Simulation summary

crystal & space group & case & lab value & functional & remark & result \\
\hline
wurtzite MgSe & P63mc & (11-20) surface, 6.3 Å film & - & HSE06@PBE & - & CBM depth below vacuum 2.99 eV \\
Bi2Te3 & R-3m & sheet, 2 layers & - & PBE+D3(BJ) & - & electron effective mass 0.08 m₀ \\
SiC3 & R3m & (11-20) surface, 5.6 Å film & - & DFT (r2SCAN) & - & ionization potential 5.19 eV \\
trigonal Ge3C & P3m1 & - & - & DFT (PBEsol) & - & average DOS within approximately ±0.4 eV of the Fermi level 0.210 states/eV per atom \\
Ti2GaSi & - & thin film exposing the (010) face, about 10 Å thick (on the ordered crystal's own axes), with Ge for the outermost Ga & - & DFT (PBE) & - & average DOS within approximately ±0.2 eV of the Fermi level 0.763 states/eV per atom; spin polarization near EF -9.15 %; maximum local spin moment 0.534 μB \\
TaWMo & - & (010) film, about 14 Å thick (on the ordered crystal's own axes) & - & DFT (PBE) & - & vacuum work function 4.58 eV \\
SnGeS2TeSe & - & nanosheet & - & PBE+D3(BJ) & doubtful: it includes the strain energy of another functional's geometry & mixing enthalpy ΔH_mix with respect to SnGeS2Se2 and SnGeS2Te2 in the same 2D structure 9.268 meV/atom \\
2H-InAs(10-10) surface & - & 18.7 Å film & InAs (F-43m): ionisation energy 5.31 eV (photothreshold) & PBE0+D3(BJ) & - & ionization potential 5.54 eV \\
hexagonal W3ZrS8 & P-6m2 & Cl_S center (site 1 of 4), 1 in 24 & - & PBE+D3(BJ) & - & ΔE_sub 1.38 eV \\
trigonal Sn3SeTe2(10-10) surface & P-3m1 & 15.1 Å film & - & LAK & - & CBM depth below vacuum 3.87 eV \\
rhombohedral PbSnO2(11-20) surface & R3m & 3.8 Å film & - & PET-OMAD-S (machine-learned potential) & - & γ_surf -0.06 J/m^2 \\
rhombohedral BiSbSe2Te & R3m & I_Te center, 1 in 7 & - & PET-OMat-S+D3(BJ) (machine-learned potential) & - & ΔE_sub -0.57 eV \\